DFT results

tetragonal Ga₂Sr₃F₈ (I4/mmm, #139) / r2SCAN+rVV10 / calculated direct band gap 3.49 eV
rhombohedral CrRbF₆ (R3̄, #148) / r2SCAN+U fit to orders, Monte Carlo / T_C (energy-mapping method) 1 K
monoclinic Co₂Cs₅F₁₂ (P2/m, #10) / r2SCAN+U / calculated direct band gap 1.36 eV
cubic TlPt₄Tm (F4̄3m, #216) / DFT-r2SCAN (remark: 4f moments left out) / net magnetization 0.00 Bohr magnetons per atom
orthorhombic ZnCu₂Mg₂Si (Ama2, #40) / DFT-r2SCAN / heat of formation -0.20 eV/atom
monoclinic Lu₂Sr₂S₅ (C2/m, #12) / r2SCAN+rVV10 / heat of formation -2.36 eV/atom
MgPuO2(OH)4·2H2O (P-1) / r2SCAN+rVV10 (remark: the magnetic order is undecided) / maximum local magnetic moment 1.71 μ_B / saturation magnetic polarisation J_s 0.15 T / E(lowest non-FM order) − E(FM) 0.0 meV per magnetic atom
orthorhombic BiZrSc (Pmmn, #59) / DFT-PBE / average volume per atom 24.0 Å³ per atom
tetragonal BiPd₆Ce (I4mm, #107) / DFT-r2SCAN / heat of formation -0.53 eV/atom
rhombohedral MoFeMn₂O₆ (R3, #146) / DFT-HSE06 / calculated direct band gap 1.08 eV
trigonal AlOF (P3̄, #147) / HSE06+D3 / calculated bandgap energy 8.63 eV
Bi4SnTe7 (P-3m1) / vdW-DF-cx / heat of formation -0.23 eV/atom; vs experimental value: formation enthalpy = -255.8 kJ/mol, or -0.2209 eV/atom (298 K, EMF)
orthorhombic ZnCo₄Fe₁₁Hf₈ (Pmm2, #25) / DFT-r2SCAN / net magnetization 1.04 Bohr magnetons per atom
monoclinic IrSBr (C2/m, #12) / r2SCAN+rVV10 / heat of formation -0.38 eV/atom
hexagonal CuBa₂SbTe (P6₃/mmc, #194) / DFT-r2SCAN / density 5.62 g/cc / ΔE vs. competing phases 26 meV atom⁻¹ / crystal binding energy relative to isolated atoms 3.88 eV/atom
monoclinic Mn₅Cu₄F₁₈ (C2, #5) / DFT-r2SCAN / calculated bandgap energy 0.11 eV